Computed values

compound	system	functional	remark	result
InGaZnO4 (amorphous, low density, 4.75 g/cm³)	O atom (neighbours Ga at 1.81 Å (which has 4 O), Zn at 1.89 Å (4 O), Zn at 1.93 Å (4 O)), non-defective cell, melt-quench realization 8, spectrum broadened by 1 eV, photon energies calibrated using the experimental ZnO peak	r²SCAN with half a core hole	such values missed their lab check; a learned potential made the glass	O K-edge XANES onset energy at σ = 0.25 Mb 532.20 eV; O K-edge XAS centroid (528–548 eV) 539.09 eV; energy of the 1st of 2 peaks in the oxygen K-edge X-ray absorption spectrum 535.8 eV; hν at the 2nd of 2 O K-edge absorption maxima 538.2 eV
O vacancy near the interface of SiO2 on both polar faces of 4H-SiC	3.5 Å into the amorphous SiO2 from interface 1, the Si face, (0001), of 4H-SiC against SiO2, total charge 0, reaction: Si-Si + NH3 → Si-NH2 + H-Si	r²SCAN+rVV10	one path at one site in one model; the bonds that change differ from those named; not checked against measurements	EIS relative to neutral site + NH3(g) -0.90 eV; final-state energy on the reaction path, measured from the unreacted neutral site and isolated NH3 -1.30 eV